First-principles data

We ran MACE-MPA-0 (machine-learned potential) on half-Heusler TiIrAs and found that its lowest optical phonon at the zone centre (negative if imaginary) is 171.0 cm⁻¹.
When Hf₄AsC₂S (space group P6̄m2) is calculated with DFT-r2SCAN, the resistivity from phonons at 300 K (in the basal plane) is 19.70 μΩ cm, the resistivity from phonons at 300 K (along c) is 62.30 μΩ cm, the electron-phonon coupling constant λ is 0.352 and the electrons' mean free path at 300 K is 7.280 nm.
We ran DD-r²SCANH on CdZn₂SSe₂ (space group Cm) (uniaxial strain ε = +3% along [100]) and found that its computed smallest direct gap is 2.395 eV.
When TaNb₃B₄ (space group Cm) is calculated with HISS, the volume is 11 Å³/atom.
When Be₄S₃O (space group P4̄3m) is calculated with AM05 (remark: without LO-TO splitting), the highest zone-center phonon is 700 cm-1.
When AlInTe₂ (space group P4/mmm) is calculated with OFR2, the density of states within about 0.4 eV of the Fermi level is 0.388 states/eV per atom and the energy of mixing from InTe and AlTe in the Fm-3m structure is 36.05 meV/atom.
When InAlSSe (space group Pm) is calculated with HSE06+D3, the volume is 26 Å³/atom.
When Mg₃CdO₄ (space group Pmmm) (uniaxial [100] strain of +1.5%, laterally clamped) is calculated with r²SCAN+D3(BJ) (remark: without LO-TO splitting), the highest zone-center phonon is 585 cm-1.
When Li2TlAsI6 (space group R-3) (-1% uniaxial strain along [0001]) is calculated with evGW0@r²SCAN, the computed band gap is 3.2 eV.
We ran DFT-PBEsol on Mg₃SeO₂ (space group Cmc2₁) and found that its static dielectric constant is 10.
When Sc₂S (space group P6₃mc) is calculated with rMS-RPBEl, the density of states within about 0.2 eV of the Fermi level is 0.944 states/eV per atom.
We ran DFT-PBEsol on LaCu₂Ga₃ (space group P6/mmm) (ε_biax = +0.8% in the (101̄0) plane) and found that its lowest optical phonon at the zone centre (negative if imaginary) is 77.54 cm⁻¹.
We ran r²SCAN-L on D019 MoCo₃ and found that its density of states within about 0.4 eV of the Fermi level is 0.836 states/eV per atom, its spin polarisation near the Fermi level is 1.82 % and its largest spin moment on one atom is 0.518 μB.
We ran HISS on K₂Li₂SeTe (space group P4mm) and found that its computed band gap is 3.6 eV.
We ran AM05 on HfCu₃Se₂S₂ (space group Cmm2) and found that its computed band gap is 0.0 eV.
We ran DFT-PBEsol on LaFeGa5 (space group P4/mmm) (remark: not the ground state; doubtful) and found that its elastic constant C33 is 163.5 GPa, its elastic constant C44 is 58.74 GPa, its Poisson's ratio (Hill average) is 0.235, its longitudinal speed of sound in a polycrystal is 4.841 km/s, its transverse speed of sound in a polycrystal is 2.849 km/s and its elastic Debye temperature is 357.6 K.
We ran DFT (LDA) on VW (space group Fd3̄m) and found that its density of states within about 0.2 eV of the Fermi level is 0.830 states/eV per atom, its mean Fermi velocity is 5.518 10⁵ m/s and its energy relative to the Cmmm structure is -14.60 meV/atom.
We ran DFT-PBEsol on K₂GeBr₄ (space group C2/m) and found that its formation energy is -1.4 eV/atom.
When Pt₃Ni₃Ge₂Si (space group P6̄2m) is calculated with DFT-HSE06, the density of states within about 0.2 eV of the Fermi level is 0.209 states/eV per atom.
We ran r²SCAN+D4 on Al4GaN5 (space group Immm) (-3.6% biaxial strain in the (001) plane) and found that its lowest optical phonon at the zone centre (negative if imaginary) is 184.0 cm⁻¹, its mean electronic relative permittivity is 4.953 and its long-wavelength refractive index (mean over directions) is 2.225.
We ran PET-OMAD-S+D3(BJ) (machine-learned potential) on In₂Se₅S (space group P1) (uniaxial strain ε = +2% along [001]) and found that its volume is 25 Å³/atom.
We ran vdW-DF2 on K2ZnTe2 (space group Ibam) (remark: without LO-TO splitting) and found that its highest zone-center phonon is 146 cm-1.
We ran DFT-r2SCAN on Ni₂CuAl₃ (space group P3̄m1) and found that its formation energy is -0.5 eV/atom.
When Y₂RhGe (space group Amm2) is calculated with DFT-r2SCAN, the density is 6.604 g/cm³, the mean distance to the nearest neighbour is 2.793 Å, the lattice constant a is 4.105 Å, the lattice constant b is 4.062 Å, the lattice constant c is 10.66 Å and the mean distance from the Rh site to its 9 nearest neighbours is 2.916 Å.
We ran DFT-PBEsol on V2H (space group C222) and found that its density of states within about 0.2 eV of the Fermi level is 0.657 states/eV per atom, its mean Fermi velocity is 3.518 10⁵ m/s, its shear modulus (Hill average) is 47.64 GPa, its Young's modulus (Hill average) is 132.5 GPa, its Drude plasma energy (mean over directions) is 5.340 eV and its resistivity times mean free path, ρλ (mean over directions) is 7.421 10⁻¹⁶ Ω m².
When AgGa2Si5 (space group C2/m) is calculated with DFT-PBEsol (remark: doubtful), the density of states within about 0.2 eV of the Fermi level is 0.331 states/eV per atom.
When Zr₂HgI₂Br₂ (space group C2/m) is calculated with DFT-PBEsol, the computed smallest direct gap is 0.486 eV.
We ran DFT-PBEsol on Hg₄Se₃S (space group Amm2) (uniaxial strain ε = -1.5% along [010]) (remark: without LO-TO splitting) and found that its highest zone-center phonon is 239 cm-1.
We ran SevenNet-l3i5 (machine-learned potential) on Ca₄Ta₂O₉ (space group P6₃/m) and found that its formation energy is -3.1 eV/atom.
We ran DFT-PBEsol on Nb₂Mn₃Si (space group R3̄m) and found that its magnetic moment is 0.4 μB/atom.
When Cu2InAlS4 (space group I-42m) is calculated with HISS, the elastic Debye temperature is 349.9 K.
When CdZnTe₂ (space group Pmm2) is calculated with DFT (LDA), the computed band gap is 0.6 eV.